Calculated properties

According to RPBE//rev-vdW-DF2, the reaction CH3CHCH2* → CH3CHCH* + H* on Ru(10-11) has an activation energy from the adsorbed reactant of 0.37 eV and an apparent activation energy relative to the gas-phase reactant of -0.20 eV.

At the optB88-vdW//rev-vdW-DF2 level, decomposition of adsorbed MoO(OH)F₂ to adsorbed MoOF₂ and adsorbed OH on the Mo(110) surface (remark: the same calculation in rev-vdW-DF2 missed its lab check; the saddle has no imaginary mode on a rigid slab) shows an activation energy from the adsorbed reactant of 0.42 eV.